| Formula | Case | Method | Remark | Site-projected s spin magnetisation (PAW sphere) [electrons] | p-orbital spin population in the atom's PAW sphere [electrons] | on-site d spin population (PAW sphere) [electrons] |
|---|---|---|---|---|---|---|
| low-density a-InGaZnO₄ (ρ = 5.53 g/cm³) | Ga atom (neighbours O at 1.84, 1.84 and 1.89 Å; H at 1.60 Å; nearest metal Ga at 3.07 Å; 1.6 Å from the defect) at an O vacancy holding one H (charge 0; as H on metal; the missing O was bonded to 1 In, 1 Ga and 1 Zn; nearest metals Ga at 1.7 Å, Zn at 2.2 Å, In at 2.3 Å, Ga at 2.8 Å and Ga at 3.3 Å) | LAK on r2SCAN geometries | a learned potential made the glass; it may ionize in a larger cell; this form is never the stable one in HSE06 | 0.016 | 0.021 | 0.002 |